Calculated properties

When an O atom (bonded to 1 Ga and 3 Zn; 3.28 Å from the defect) at an O vacancy holding two H (charge +2; as one H on metal and a hydroxyl; the missing O was bonded to 1 In, 1 Ga and 2 Zn; nearest metals Ga at 1.9 Å, Zn at 2.0 Å, Zn at 2.2 Å, In at 3.1 Å and Ga at 3.5 Å) in amorphous 1:3:6 indium-gallium-zinc oxide is calculated with LAK on r2SCAN geometries (remark: such values missed their lab check; a learned potential made the glass), the quadrupole coupling C_Q of ¹⁷O is 3.69 MHz.

When an extra H atom in amorphous Ti35Si22N43 (in one cell, at the most stable site, with nearby atoms Ti 1.89, Ti 1.89, N 2.61 Å away, without zero-point energy) is calculated with PBEsol on rescaled r2SCAN geometries (remark: not checked against measurements; a learned potential made the glass), the solution energy at the most stable site (per atom, from H2 gas) is -0.38 eV.

When polar orthorhombic (space group No. 29) HfO2 with Sc on 6.25% of cation sites, compensating V_O on 1.56% and uncompensated V_O on 1.56% of O sites (stress-free, one quasi-random Hf30Sc2O62 cell, single domain, axis 1 the long one and 3 along the polarization as counted from fluorite) is calculated with DFT-PBEsol (remark: not checked against measurements), the piezoelectric constant d33 is -2.2 pm/V, the piezoelectric constant d31 is -2.0 pm/V, the piezoelectric constant d32 is -1.8 pm/V, the piezoelectric constant d15 is -2.1 pm/V, the piezoelectric constant d24 is 8.3 pm/V and the piezoelectric constant d33,f of a clamped film (along c) is -3.44 pm/V.

We ran HSE06-D3(BJ)//r2SCAN+rVV10 on the reaction O-SiH2(NHtBu)* + NH3 → O-SiH2(NH2)* + tBuNH2 (co-reactant's ligand exchange; following O-H* + SiH2(NHtBu)2 → O-SiH2(NHtBu)* + tBuNH2; the grafted Si is bonded to one O of the surface) on hydroxylated (101) surface of α-cristobalite SiO2, 4.9 OH nm⁻², all single silanols (1.63 nm² cell) (remark: not checked against measurements; the by-product is still bonded) and found that its reaction energy (from the separated reactants to the adsorbed products, before desorption) is 0.02 eV and its desorption energy of the gaseous product is 0.42 eV.

We ran RPBE//r2SCAN+rVV10 on the reaction Mg(acac)* + Cl* → Mg vacancy + MgCl(acac)(g) at a top Mg atom (originally bonded to 5 Cl) on MgCl2(10-14) (1.56 nm² cell) (remark: not checked against measurements) and found that its desorption energy of the etch product is 1.09 eV.

We ran DFT-r2SCAN on an H atom (neighbours Zn at 1.75 Å (which has 4 O), Ga at 1.80 Å (4 O), In at 2.40 Å (4 O); nearest O at 2.52 and 2.55 Å) at an O vacancy holding one H (charge 0; as H on metal; the missing O was bonded to 2 In, 1 Ga and 1 Zn; nearest metals Zn at 1.9 Å, In at 1.9 Å, Zn at 2.7 Å, In at 2.7 Å and In at 3.5 Å) in amorphous In-Ga-Zn oxide (In:Ga:Zn = 4:1:1) (remark: a learned potential made the glass; it may ionize in a larger cell; this form is never the stable one in HSE06) and found that its net s spin on the atom (in its PAW sphere) is 0.010 electrons.

We ran RPBE//rev-vdW-DF2 on CH3CH(CH3)NC(CH3)N adsorbed on Cu(111) (remark: the same calculation in rev-vdW-DF2 missed its lab check) and found that its formation energy (against CH4(g), NH3(g) and H2(g)) is 6.85 eV.

When a Ga atom (bonded to 4 O; 3.50 Å from the defect) at interstitial H (charge +1; as a hydroxyl; nearest metals Ga at 2.4 Å, Ga at 2.4 Å, Ga at 2.7 Å, Ga at 2.7 Å and Ga at 2.7 Å) in amorphous Ga2O3 (a-Ga2O3) is calculated with LAK on r2SCAN geometries (remark: such values missed their lab check; a learned potential made the glass), the quadrupole coupling C_Q of ⁷¹Ga is -20.2 MHz.

When aqueous Si–Si hydrolysis of the silicon model cluster SiH2(OH)–SiH3 (3 further explicit waters, in pure water, direct path with no adduct) is calculated with ωB97M-V/SMD//B3LYP-D4 (remark: this method missed its lab check; the change with temperature is unreliable), the Gibbs energy barrier at 80 °C (largest rise from the reactants or any minimum reached first) is 109.9 kJ/mol, the log10 of the Eyring rate per bond in s⁻¹ (80 °C, in pure water) is -3.4, the Gibbs energy barrier at 160 °C (largest rise from the reactants or any minimum reached first) is 122.0 kJ/mol and the log10 of the Eyring rate per bond in s⁻¹ (160 °C, in pure water) is -1.8.

When Li incorporated on the C sublattice in 3C-CSi is calculated with DD-RSH-CAM, the distance from the Li atom to its nearest neighbour, C (charge 0) is 1.93 Å, the displacement of the Li atom from the lattice site (charge 0) is 1.65 Å, the distance from the Li atom to its nearest neighbour, C (charge -1) is 2.01 Å and the displacement of the Li atom from the lattice site (charge -1) is 1.48 Å.

When the etch step *NH + HF(g) → F (on 1 Al) + *NH-H (HF splitting its H-F bond) on AlN(10-10) with all outermost Al and N atoms singly capped by F and H respectively (0.93 nm² cell) is calculated with r2SCAN+rVV10, the N-H distance at the transition state (a bond that the reaction forms) is 1.19 Å, the F-H distance at the transition state (a bond that the reaction breaks) is 1.22 Å and the lower bound on the transition state's imaginary frequency is 318 cm-1.

When the aqueous conversion of [Zn(C3H4N2)(OH)(H2O)3]⁺ (trigonal bipyramidal, singlet, ligand bound by 1 ring N, protonated at ring N) to [Zn(C3H3N2)(H2O)5]⁺ (octahedral, singlet, ligand bound by 1 ring N) (balanced by liquid water; ligand, in any protonation state: imidazole) is calculated with ωB97M-V/SMD//B3LYP-D4 with 12 explicit outer waters and a learned potential's vibrations (remark: not checked against measurements; unsure by about 10 kJ/mol), the standard Gibbs energy change at 25 °C is 13.0 kJ/mol.

We ran DFT-r2SCAN on HfO2 [P21/c] (baddeleyite structure, axes a < b < c, β = 100°, in tension along [100], other stresses relaxed) and found that its strain energy (at 11.2% tensile strain) is 111.6 meV/atom and its strain energy (at 11.6% tensile strain) is 117.4 meV/atom.

We ran ωB97M-V//ωB97X-D3(BJ) on gaseous GaH2 (name: gallium dihydride) and found that its change in the cation's energy on relaxing from the neutral's geometry is -1.06 eV and its change in the anion's energy on relaxing from the neutral's geometry is -0.40 eV.

We ran transition-state theory on HSE06-D3(BJ)//r2SCAN+rVV10 on the reaction N-SiH2Cl* + NH3 → N-SiH2(NH2)* + HCl (co-reactant's ligand exchange; following N-H* + SiH2Cl2 → N-SiH2Cl* + HCl; the grafted Si is bonded to one NH of the surface) on β-Si3N4(0001) with 6.0 surface NH2 and 6.0 surface NH species per square nanometre (1.50 nm² cell) (remark: r2SCAN+rVV10 missed its lab check on barriers; the products lie above the transition state) and found that its log10 of the rate constant of crossing the barrier in s⁻¹ (from the adsorbed state, 300 °C) is 7.0 and its log10 of the rate constant of crossing the barrier in s⁻¹ (from the adsorbed state, 400 °C) is 7.7.

We ran PBE0-D3(BJ) on the gas-phase reaction Ca(OEt)2 → Ca(OEt) + OEt (remark: not checked against measurements) and found that its bond dissociation enthalpy at 298 K is 372.7 kJ/mol and its reaction entropy at 298 K and 1 bar is 154 J/(mol K).

When AlH2(acac) adsorbed on the Rh(111) surface (acac: acetylacetonate) is calculated with rev-vdW-DF2 (remark: this method missed its lab check; some starts fell apart, so it may be short-lived), the adsorption energy (negative if bound) is -2.59 eV and the formation energy (against Al(s), CH4(g), H2O(g) and H2(g)) is 1.64 eV.

We ran optB88-vdW//r2SCAN+rVV10 on the reaction O-H* + Ru(tmm)(CO)3 → O-Ru(CO)3(tmm·H)* (Ru(tmm)(CO)3 = tricarbonyl(trimethylenemethane)ruthenium) on hydroxylated monoclinic ZrO2(-111), with 4.5 bridging OH per nm² (1.33 nm² cell) (remark: r2SCAN+rVV10 missed its lab check on barriers; a lower path may exist) and found that its activation barrier (from the adsorbed state) is 0.93 eV and its transition-state energy (relative to the separated reactants) is 0.13 eV.

When the reaction Si-H + H2O → Si-OH + H2 of one molecule with one Si-H bond in hydrogenated amorphous silicon carbon nitride (SiCN:H) with 21 at.% H (model composition Si46N32C26H28) (at one 1.46 Å bond picked as typical, with the attacked Si bonded to 1 H and 3 N, and the leaving H to 1 Si) is calculated with rev-vdW-DF2 on r2SCAN+rVV10 geometries (remark: not checked against measurements; the glass is a bond-switching model; other bonds change too; this glass's gap and easiest reactions may be those of defects), the energy of the molecule beside the bond before it reacts (relative to the free gas and the empty glass) is -0.23 eV.

We ran DFT-PBEsol on grain boundary diffusion of Te along the Σ5 (210)[001] symmetric tilt grain boundary in fcc Ag (remark: the same calculation in r2SCAN missed its lab check) and found that its segregation energy from its most stable site in bulk Ag (negative if bound) is -0.64 eV.

We ran LAK on r2SCAN geometries on a Zn atom (neighbours O at 1.93, 1.98, 2.04 and 2.09 Å; nearest metal Ga at 2.81 Å; 4.63 Å from the defect) at an O vacancy (charge +1; the missing O was bonded to 2 Ga and 1 Zn; nearest metals Ga at 1.9 Å, Zn at 2.3 Å, Ga at 2.4 Å, Ga at 2.9 Å and Ga at 3.3 Å) in a-GaZnO (Ga:Zn = 2:1) (remark: not checked against measurements; a learned potential made the glass; the isotropic part lacks core polarization; this form is never the stable one in HSE06) and found that its isotropic ⁶⁷Zn hyperfine coupling is 9.6 MHz, its principal ⁶⁷Zn hyperfine value (smallest in size) is 9.0 MHz, its principal ⁶⁷Zn hyperfine value (middle in size) is 9.6 MHz and its principal ⁶⁷Zn hyperfine value (largest in size) is 10.1 MHz.

We ran LAK on r2SCAN geometries on an In atom (bonded to 6 O; 3.32 Å from the defect) at an O vacancy (charge +2; the missing O was bonded to 1 In and 2 Zn; nearest metals Zn at 1.9 Å, Zn at 2.3 Å, In at 2.4 Å, Zn at 3.3 Å and In at 3.3 Å) in amorphous InGaZnO4 (cooled at 270 K/ps) (remark: such values missed their lab check, which had only other elements; a learned potential made the glass) and found that its quadrupole coupling C_Q of ¹¹⁵In is 159 MHz.

We ran optB88-vdW//r2SCAN+rVV10 on the reaction Mo(MeCp)(CO)2(NO) → O* + C8H7MoNO2* (Mo(MeCp)(CO)2(NO) = dicarbonyl(methylcyclopentadienyl)(nitrosyl)molybdenum) on bare C54-TiSi2(001) slab (1.57 nm² cell) (remark: not checked against measurements; other bonds change too; the slab has a lower form) and found that its reaction energy (from the separated reactants to the adsorbed products, with the surface annealed) is -6.89 eV.

We ran CCSD(T)//ωB97X-D3(BJ) on the reaction WF6(g) + Si2H6(g) → W(SiH3)F5(g) + SiH3F(g) (remark: not checked against measurements; its basis overbinds saddles with such heavy atoms, so the barrier is probably too low) and found that its activation enthalpy at 298 K (from separated reactants, singlet path) is 196.6 kJ/mol.